First-principles data

Compound, Theory, Remark, Thermochemical threshold at 0 K [eV]
the gas-phase dissociative ionization e⁻ + Si(NMe2)(OH) → Si(NMe2) + OH⁺ + 2 e⁻, r²SCAN-D4//ωB97X-D3(BJ), not checked against measurements, 17.96
gas-phase dissociative ionization e⁻ + BH2(OMe) → BH2⁺ + OCH3 + 2 e⁻, PBE0-D3(BJ)//ωB97X-D3(BJ), not checked against measurements, 14.22
dissociative electron attachment to gas-phase Ru(CO)₂(PH₃) producing Ru(CO)₂⁻ and PH₃, PBE0-D3(BJ)//ωB97X-D3(BJ), not checked against measurements, 0.09
the gas-phase dissociative electron attachment e⁻ + ScCl2I → ScClI + Cl⁻, B2GP-PLYP-D3(BJ)//ωB97X-D3(BJ), not checked against measurements, 1.71